Relaxed structures from a DFT study of the ligand transfer F* + AlCl(CH3)2 → Cl* + AlF(CH3)2, which hands Cl to a top Hf atom (originally bonded to 6 F) on amorphous HfF4

They can include metastable forms and reference structures, such as a clean host or a free molecule. Learned potentials proposed many of the starting structures, and made any amorphous part.

A slab (ClF83Hf21), relaxed in r2SCAN+rVV10 with the first 41 atoms held:
105
Lattice="11.8 0 0 0 11.8 0 0 0 27.5" pbc="T T F"
F 5.717 9.584 6
F 1.492 7.548 6.907
F 9.397 2.659 7.144
F 1.214 11.111 7.293
F 5.964 4.958 7.647
F 2.848 3.16 7.697
F 9.274 11.02 7.718
F 5.382 11.571 7.737
F 3.58 6.214 7.822
F 3.494 8.928 7.803
Hf 5.394 9.531 7.841
F 5.854 7.575 8.051
F 11.416 1.073 8.326
F 5.754 2.096 8.572
F 0.294 3.442 8.555
F 7.288 9.639 8.612
F 8.407 6.707 8.658
Hf 2.073 7.484 8.687
Hf 10.201 2.698 8.822
F 10.072 4.825 8.817
F 11.653 7.276 8.796
F 3.118 0.094 8.944
F 1.584 5.478 9.087
Hf 5.205 5.897 9.073
Hf 1.021 11.507 9.11
F 1.482 9.423 9.271
Hf 2.189 3.504 9.42
Hf 8.826 10.73 9.517
Hf 5.036 0.693 9.615
F 9.318 0.978 9.594
F 9.474 8.8 9.646
Hf 9.971 6.732 9.745
F 4.931 10.3 9.732
F 11.016 10.793 9.744
F 8.427 3.249 9.844
F 3.878 7.447 9.807
F 1.375 1.622 9.867
F 7.02 11.754 9.894
F 3.743 4.77 10.005
F 3.712 2.307 10.123
F 6.196 4.356 10.172
F 6.275 6.847 10.534
F 10.864 2.77 10.876
F 1.663 7.327 10.863
F 10.91 5.329 10.995
F 1.721 11.216 11.132
F 6.021 1.927 11.167
F 11.093 7.773 11.231
F 1.291 3.807 11.307
F 8.684 6.655 11.335
F 4.147 0.241 11.475
Hf 7.342 3.403 11.54
F 7.39 8.91 11.535
F 9.024 11.045 11.599
F 8.41 1.655 12.018
F 11.287 0.403 12.116
F 9.148 4.089 12.21
F 6.878 5.179 12.378
Hf 11.332 3.988 12.482
Hf 6.969 7.288 12.494
F 2.31 9.23 12.499
F 4.934 7.174 12.64
Hf 0.804 7.779 12.627
F 0.618 5.716 12.828
F 11.579 9.578 12.811
Hf 2.888 11.157 12.794
F 4.64 10.107 12.871
F 2.371 1.368 13.034
Hf 9.674 0.489 13.118
F 4.183 4.454 13.284
F 10.512 2.386 13.457
F 6.784 2.953 13.501
F 2.516 6.928 13.54
F 10.861 7.357 13.635
F 1.104 3.386 13.748
F 4.605 1.486 13.809
F 8.466 6.964 13.868
F 6.681 8.815 13.929
F 9.486 10.428 14.033
F 6.559 11.539 13.969
F 1.271 11.069 14.068
F 10.432 4.869 14.19
Hf 3.084 2.9 14.314
F 6.143 6.246 14.456
Hf 4.168 6.266 14.519
F 8.374 1.23 14.616
F 0.956 8.541 14.672
F 10.935 0.282 14.782
F 3.571 10.997 14.79
F 4.246 8.384 14.869
Hf 5.421 10.073 14.906
Hf 11.414 10.071 14.902
Hf 6.372 1.653 15.049
F 2.789 4.744 15.161
Hf 9.971 6.529 15.313
F 4.899 3.106 15.448
F 10.162 8.563 15.697
F 2.491 1.955 15.809
F 5.511 0.123 16.065
F 11.611 6.267 16.196
F 4.296 6.334 16.389
F 6.21 9.446 16.493
F 7.105 2.325 16.632
F 0.168 10.391 16.66
Cl 8.395 5.738 16.812
